Simulation summary

formula & symmetry & functional & maximum magnetic moment on an individual atom [μ_B] & magnetisation μ0M [T] \\
\hline
triclinic WIr₇N₁₆ & P1 & DFT (r2SCAN) & 0.58 & 0.10 \\